At the r2SCAN+U level, hexagonal CsMnF3 in P63/mmc shows a net magnetization of 0.0 Bohr magnetons per atom.